compound & case & theory & remark & result \\
\hline
gas-phase reaction CO2 → CO + O & - & r2SCAN+rVV10//PBE0-D3(BJ) & not checked against measurements & reaction enthalpy at 298 K 572.3 kJ/mol \\
the gas-phase reaction GaH2(nPr) → GaH3 + propene & - & ωB97M(2)//PBE0-D3(BJ) & not checked against measurements & reaction enthalpy at 298 K 103.6 kJ/mol \\
gas-phase reaction PtF3 → PtF2 + F & - & ωB97M-V//PBE0-D3(BJ) & not checked against measurements; spin-orbit coupling is treated only roughly & reaction enthalpy at 298 K 222.3 kJ/mol \\
the gas-phase reaction Hf(NHiPr)(NMe2)3 → HfH(NMe2)3 + HN=CMe2 & - & r2SCAN-D4//PBE0-D3(BJ) & not checked against measurements & reaction enthalpy at 298 K 174.2 kJ/mol \\
gas-phase reaction CH2CHCHO → CH2CHCO + H & - & r2SCAN+rVV10//PBE0-D3(BJ) & - & reaction enthalpy at 298 K 342.3 kJ/mol \\
gas-phase reaction CH2F2 → CHF + HF & - & optB88-vdW//PBE0-D3(BJ) & not checked against measurements & reaction enthalpy at 298 K 333.2 kJ/mol \\
gas-phase ligand-exchange reaction MoO2F2 + AlCl3 → MoO2ClF + AlCl2F & - & CCSD(T)//ωB97X-D3(BJ) & not checked against measurements & reaction enthalpy at 298 K -33.6 kJ/mol \\
the gas-phase reaction IrF4 → IrF3 + F & - & r2SCAN-D4//PBE0-D3(BJ) & not checked against measurements & reaction enthalpy at 298 K 422.4 kJ/mol \\
gas-phase reaction cyclo[CH2CH2CH2CHCH] → cyclo[CH2CH2CHCHCH] + H & - & ωB97M-V//PBE0-D3(BJ) & not checked against measurements & reaction enthalpy at 298 K 349.1 kJ/mol \\
gas-phase ligand-exchange reaction HfF4 + AlI3 → HfF3I + AlFI2 & - & PW6B95-D3(BJ)//ωB97X-D3(BJ) & not checked against measurements & reaction enthalpy at 298 K 6.4 kJ/mol \\
gas-phase reaction SiClF3 → SiF3 + Cl & - & rev-vdW-DF2//PBE0-D3(BJ) & - & reaction enthalpy at 298 K 469.0 kJ/mol \\
abstraction reaction CoCl2 + SiH3 → CoCl + SiH3Cl in the gas phase & - & PBE0-D3(BJ)//ωB97X-D3(BJ) & the same calculation in ωB97M-V missed its lab check on transition metals' reaction enthalpies & reaction enthalpy at 298 K -46.2 kJ/mol \\
gas-phase ligand exchange Ru(acac)2(CO)2 + Si2H6 → RuH(acac)(CO)2 + CH3C(O)CHC(CH3)OSiH2SiH3 & acac: acetylacetonate & r2SCAN-D4//ωB97X-D3(BJ) & not checked against measurements & reaction enthalpy at 298 K 40.3 kJ/mol \\
gas-phase reaction Ta(OMe)5 + NH3 → Ta(NH2)(OMe)4 + MeOH & - & PBE0-D3(BJ) & not checked against measurements & reaction enthalpy at 298 K 43.1 kJ/mol; reaction entropy at 298 K and 1 bar 15 J/(mol K) \\
the gas-phase reaction Si(OEt)4 + NH3 → Si(NH2)(OEt)3 + EtOH & - & r2SCAN-D4//PBE0-D3(BJ) & not checked against measurements & reaction enthalpy at 298 K 52.7 kJ/mol \\
gas-phase reaction BiH2(SiH3) → BiH + SiH4 & - & ωB97M-V//PBE0-D3(BJ) & not checked against measurements; spin-orbit coupling is treated only roughly & reaction enthalpy at 298 K 36.7 kJ/mol; Gibbs energy of reaction at 298 K and 1 bar 6 kJ/mol; Gibbs energy of reaction at 500 K and 1 bar -15 kJ/mol; Gibbs energy of reaction at 700 K and 1 bar -35 kJ/mol \\